DFT-r2SCAN predicts that monoclinic PrPm5N6 [C2/m, no. 12] has an electrons per atom (filled shells, Pr 5d) of 1.5, a band centre from the valence band top (filled shells, Pr 5d) of -1.78 eV, an electrons per atom (filled shells, Pm 5d) of 1.5, a band centre from the valence band top (filled shells, Pm 5d) of -1.76 eV, an electrons per atom (filled shells, N 2p) of 4.1 and a band centre from the valence band top (filled shells, N 2p) of -1.55 eV.

r²SCAN+rVV10 predicts that C4H8N2O5 [Pnma] has an electrons per atom (filled shells, N 2p) of 3.9 and a band centre from the valence band top (filled shells, N 2p) of -5.57 eV.

DFT-r2SCAN predicts that hexagonal Sc2Mg2InGa [P-6m2, no. 187] has an electrons per atom (filled shells, Ga 4s) of 1.4, a band centre from the Fermi level (filled shells, Ga 4s) of -6.22 eV, an electrons per atom (filled shells, Ga 4p) of 3.2 and a band centre from the Fermi level (filled shells, Ga 4p) of -1.91 eV.

DFT-r2SCAN gives tetragonal Y2Ni3RhGa4 [P-4m2, no. 115] an electrons per atom (filled shells, Y 4d) of 2.0, a band centre from the Fermi level (filled shells, Y 4d) of -2.60 eV, an electrons per atom (filled shells, Ni 3d) of 8.9, a band centre from the Fermi level (filled shells, Ni 3d) of -1.91 eV, an electrons per atom (filled shells, Rh 4d) of 8.4 and a band centre from the Fermi level (filled shells, Rh 4d) of -2.69 eV.

r²SCAN+U+rVV10 predicts that CuUI6 [C2] has an electrons per atom (filled shells, Cu 3d) of 9.8, a band centre from the valence band top (filled shells, Cu 3d) of -2.26 eV, an electrons per atom (filled shells, U 6d) of 2.7, an electrons per atom (filled shells, U 5f) of 2.9, a band centre from the valence band top (filled shells, U 5f) of -0.89 eV and an electrons per atom (filled shells, I 5p) of 5.1.

r²SCAN+rVV10 predicts that Sr6PtAs2N [P21/c] has an electrons per atom (filled shells, Pt 5d) of 9.6, a band centre from the valence band top (filled shells, Pt 5d) of -3.01 eV, an electrons per atom (filled shells, As 4s) of 1.8, a band centre from the valence band top (filled shells, As 4s) of -10.34 eV, an electrons per atom (filled shells, As 4p) of 4.8 and a band centre from the valence band top (filled shells, As 4p) of -2.23 eV.

DFT-r2SCAN gives tetragonal TaO2 (tantalum dioxide) [I4_1/amd, no. 141] an electrons per atom (filled shells, Ta 5d) of 2.8, a band centre from the Fermi level (filled shells, Ta 5d) of -5.48 eV, an electrons per atom (filled shells, O 2p) of 4.9 and a band centre from the Fermi level (filled shells, O 2p) of -6.18 eV.

DFT-r2SCAN predicts that monoclinic Mg2Ga5 [C2/m, no. 12] has an electrons per atom (filled shells, Ga 4s) of 1.3, a band centre from the Fermi level (filled shells, Ga 4s) of -5.63 eV, an electrons per atom (filled shells, Ga 4p) of 2.2 and a band centre from the Fermi level (filled shells, Ga 4p) of -3.83 eV.

DFT-r2SCAN gives orthorhombic Mg3Zn2Ga [Cmmm, no. 65] an electrons per atom (filled shells, Zn 3d) of 10, a band centre from the Fermi level (filled shells, Zn 3d) of -7.70 eV, an electrons per atom (filled shells, Ga 4s) of 1.7, a band centre from the Fermi level (filled shells, Ga 4s) of -6.26 eV, an electrons per atom (filled shells, Ga 4p) of 3.4 and a band centre from the Fermi level (filled shells, Ga 4p) of -2.97 eV.

DFT-r2SCAN gives cubic HfZr3BN3 [Pm-3m, no. 221] an electrons per atom (filled shells, N 2p) of 4.1 and a band centre from the Fermi level (filled shells, N 2p) of -5.01 eV.

DFT-r2SCAN predicts that Ta3PdAg [I4mm] has an electrons per atom (filled shells, Ta 5d) of 4.0, a band centre from the Fermi level (filled shells, Ta 5d) of -2.16 eV, an electrons per atom (filled shells, Pd 4d) of 9.2, a band centre from the Fermi level (filled shells, Pd 4d) of -3.56 eV, an electrons per atom (filled shells, Ag 4d) of 9.7 and a band centre from the Fermi level (filled shells, Ag 4d) of -5.47 eV.

DFT-r2SCAN predicts that tetragonal Hf2PtAl2 [P4/mbm, no. 127] has an electrons per atom (filled shells, Hf 5d) of 3.1, a band centre from the Fermi level (filled shells, Hf 5d) of -2.00 eV, an electrons per atom (filled shells, Pt 5d) of 8.9, a band centre from the Fermi level (filled shells, Pt 5d) of -3.83 eV, an electrons per atom (filled shells, Al 3p) of 2.4 and a band centre from the Fermi level (filled shells, Al 3p) of -3.07 eV.

DFT-r2SCAN predicts that tetragonal Sc2Rh4Ir2B [I4/mmm, no. 139] has an electrons per atom (filled shells, B 2p) of 2.5 and a band centre from the Fermi level (filled shells, B 2p) of -4.94 eV.

DFT-r2SCAN gives monoclinic Eu2AlH7 [C2/c, no. 15] an electrons per atom (filled shells, H 1s) of 1.1 and a band centre from the valence band top (filled shells, H 1s) of -4.95 eV.

DFT-r2SCAN gives orthorhombic CaMnOS [Cmc2_1, no. 36] an electrons per atom (filled shells, Mn 3d) of 5.3, a band centre from the valence band top (filled shells, Mn 3d) of -1.95 eV, an electrons per atom (filled shells, O 2p) of 5.3, a band centre from the valence band top (filled shells, O 2p) of -3.54 eV, an electrons per atom (filled shells, S 3p) of 5.3 and a band centre from the valence band top (filled shells, S 3p) of -2.74 eV.

DFT-r2SCAN gives monoclinic Ag3(PF6)Br2 [C2/m, no. 12] an electrons per atom (filled shells, Ag 4d) of 9.9, a band centre from the valence band top (filled shells, Ag 4d) of -2.16 eV, an electrons per atom (filled shells, P 3p) of 0.8, a band centre from the valence band top (filled shells, P 3p) of -8.42 eV, an electrons per atom (filled shells, Br 4p) of 5.5 and a band centre from the valence band top (filled shells, Br 4p) of -2.78 eV.

DFT-r2SCAN gives tetragonal CaTi2Ir3 [P4/mmm, no. 123] an electrons per atom (filled shells, Ti 3d) of 2.8, a band centre from the Fermi level (filled shells, Ti 3d) of -3.35 eV, an electrons per atom (filled shells, Ir 5d) of 8.1 and a band centre from the Fermi level (filled shells, Ir 5d) of -3.29 eV.

DFT-r2SCAN gives tetragonal NdRu2P2 [I4/mmm, no. 139] an electrons per atom (filled shells, Nd 5d) of 2.2, a band centre from the Fermi level (filled shells, Nd 5d) of -3.10 eV, an electrons per atom (filled shells, Ru 4d) of 7.4, a band centre from the Fermi level (filled shells, Ru 4d) of -3.27 eV, an electrons per atom (filled shells, P 3p) of 3.4 and a band centre from the Fermi level (filled shells, P 3p) of -5.10 eV.

r²SCAN+rVV10 predicts that rhombohedral RbTl2LaI6 [R3, no. 146] has an electrons per atom (filled shells, Rb 4p) of 6.0, a band centre from the valence band top (filled shells, Rb 4p) of -10.17 eV, an electrons per atom (filled shells, Tl 6s) of 2.0, a band centre from the valence band top (filled shells, Tl 6s) of -3.86 eV, an electrons per atom (filled shells, Tl 6p) of 0.9 and an electrons per atom (filled shells, La 5d) of 1.7.

DFT-r2SCAN predicts that scheelite-type lutetium phosphate has an electrons per atom (filled shells, Lu 5d) of 1.1, a band centre from the valence band top (filled shells, Lu 5d) of -3.79 eV, an electrons per atom (filled shells, Lu 4f) of 14, a band centre from the valence band top (filled shells, Lu 4f) of -2.03 eV, an electrons per atom (filled shells, P 3p) of 1.0 and a band centre from the valence band top (filled shells, P 3p) of -5.40 eV.

r²SCAN+rVV10 predicts that trigonal TlBaLaBr6 [P-31c, no. 163] has an electrons per atom (filled shells, La 4f) of 0.2, a band centre from the valence band top (filled shells, La 4f) of -1.18 eV, an electrons per atom (filled shells, Br 4p) of 5.5 and a band centre from the valence band top (filled shells, Br 4p) of -1.54 eV.

DFT-r2SCAN gives orthorhombic Hf3GeC [Cmcm, no. 63] an electrons per atom (filled shells, C 2p) of 3.3 and a band centre from the Fermi level (filled shells, C 2p) of -3.47 eV.

DFT-r2SCAN gives rhombohedral La2SF4 [R-3m, no. 166] an electrons per atom (filled shells, La 5d) of 1.1, a band centre from the valence band top (filled shells, La 5d) of -3.81 eV, an electrons per atom (filled shells, La 4f) of 0.2, a band centre from the valence band top (filled shells, La 4f) of -3.16 eV, an electrons per atom (filled shells, S 3p) of 4.8 and a band centre from the valence band top (filled shells, S 3p) of -0.66 eV.

r²SCAN+rVV10 gives rhombohedral La3N2 [R-3m, no. 166] an electrons per atom (filled shells, La 5d) of 1.7, a band centre from the Fermi level (filled shells, La 5d) of -2.31 eV, an electrons per atom (filled shells, La 4f) of 0.2, a band centre from the Fermi level (filled shells, La 4f) of -2.44 eV, an electrons per atom (filled shells, N 2p) of 3.9 and a band centre from the Fermi level (filled shells, N 2p) of -3.24 eV.